Simulation summary

PET-MAD-S 1.6 (machine-learned potential) predicts that the (11-20) surface of 3R-AlAgO2 (7.3-Å-thick slab) has a surface energy per unit area of 1.41 J/m².
PET-OMat-S (machine-learned potential) predicts that the (100) surface of TaWN2 in Imm2 (5.8 Å film) has a surface energy per unit area of 2.11 J/m².
PBE gives SnMgNi2 in #225 a near-Fermi-level density of states (DOS, window half-width ≈ 0.2 eV) of 0.499 states/eV per atom and a ⟨v_F⟩ of 6.471 10⁵ m/s.
PBEsol predicts that Ac4O4BrCl3 in #107 has a transverse elastic wave velocity in the polycrystal of 2.109 km/s and a Debye temperature from elastic constants of 253.0 K.
PBE predicts that MoTiN2 in #164 has a length of lattice vector a of 2.865 angstrom, a c of 5.571 angstrom, a mass per unit volume of 7.205 g/cm³, an average nearest-neighbor distance ⟨d_NN⟩ of 2.148 angstrom and a smallest interatomic separation of 2.133 angstrom.
WC predicts that the (010) surface of orthorhombic ZnSb in Pbca (3.8 Å film) has an ionization energy of 4.56 eV.
PBEsol predicts that the (010) surface of MgCaC2N4 in #12 (6.9-Å-thick slab) has a surface energy per unit area of 0.58 J/m².
LDA gives the (010) surface of Cd5HgS6 in Cm (12.6 Å film) (remark: doubtful: it includes the strain energy of another functional's geometry) a surface energy per unit area of 0.57 J/m².